First-principles data

crystal, space group, theory, electric field gradient V_zz at Mg [×10²¹ V/m²], η of the EFG at Mg, absolute value of eQV_zz/h at the magnesium nucleus [MHz], position of the highest-frequency peak in the magnesium NQR spectrum [MHz], electric field gradient V_zz at Zn [×10²¹ V/m²], η of the EFG at Zn
MgPd3Zn2, P4/mmm, r2SCAN, -0.63, 0.00, 3.05, 0.914, -1.69, 0.00